First-principles data

Ti10PdSb5 [C2], neutral Ti on the Sb site (Ti_Sb) (next to 10 Ti), 32 atoms/cell by HSE -> density of states within about 0.4 eV of the Fermi energy 0.596 states/eV per atom
(010)-oriented CuIn2Sn2 surface [C2/c], 11.5 Å thick layer by HSE -> WF 4.0 eV
SnGe4 [C2/m], neutral Ge vacancy (site 4 of 4), 30-atom cell, Sn-rich by HSE (remark: doubtful: it includes the strain energy of another functional's geometry) -> ΔE_f 3.0 eV
Ta2RuNiSn2 [I-42d] by r²SCAN -> harmonic mean of the directional hole effective masses 0.539 m_e, arithmetic mean of the Voigt and Reuss shear moduli 80.43 GPa, Hill Young's modulus E_H 208.8 GPa, C11 282.1 GPa, C12 119.0 GPa, C13 117.4 GPa
RhPt2Ga2 [P-3m1], (11-20) surface, 8.2 Å film by HSE12 -> density of states within about 0.2 eV of the Fermi energy 0.227 states/eV per atom
AgCu7 [P2/m], Li substituting for Cu (site 5 of 5), 1 in 28 by BEEF-vdW (remark: doubtful: it includes the strain energy of another functional's geometry) -> ΔE_sub -0.4 eV
SrIn2P2 [R-3m] by WC (remark: doubtful: the gap is so narrow that the bands may be crossed or inverted) -> theoretical E_g^dir 0.098 eV
SnGe2 [I-4m2], Sb substituting for Ge (next to 4 Sn), 1 in 20 by HISS -> density of states within about 0.4 eV of the Fermi energy 0.155 states/eV per atom
Ba2ScIrO6 [Fm-3m], neutral interstitial Ba (Ba_i), 30 atoms/cell by GGA-PBEsol -> density of states within about 0.4 eV of the Fermi energy 0.393 states/eV per atom, spin polarisation in the vicinity of the Fermi level -14.85 %, total spin magnetic moment of the cell 2.612 μB, maximum atom-resolved spin moment 0.712 μB
(010)-oriented K2SrCd2O4 surface [C2/m], 7.4 Å thick layer by GGA-PBEsol -> theoretical bandgap 1.6 eV
PtAg2Cu3 [Pmmm], substitutional Cd impurity at the Ag site (Cd_Ag), 1 out of 12 by HISS -> density of states within about 0.4 eV of the Fermi energy 0.229 states/eV per atom
YTi2Al4 [I4/mmm] by GGA-PBEsol -> cell volume per atom 18 Å³/atom